Mo6CoRh (Pm-3); MVS; magnetization M: 0.36 μB/atom